DFT-r2SCAN run on Ba2Ga3Ir in P63/mmc finished: resistivity times mean free path along worst axis = 25.6 ×10⁻¹⁶ Ω m²